* monoclinic ZrO₂, tantalum-yttrium pair (Ta_Zr–Y_Zr), charge +1, spin 1/2, about C1 symmetry, nucleus: O with 3 Zr at 2.06 to 2.16 Å, 2.69 Å from the atom with the most spin: hybrid DFT (HSE06) N_p↑ − N_p↓ in the atom's PAW sphere 0.023 electrons
* α-Al2O3 (R-3c), interstitial Au, charge 0, spin 1/2, about C1 symmetry, nucleus: O with 3 Al at 1.82 to 1.99 Å and 1 Au at 2.13 Å, 2.13 Å from the atom with the most spin: hybrid DFT (HSE06) (remark: this charge is never the stable one) N_p↑ − N_p↓ in the atom's PAW sphere 0.110 electrons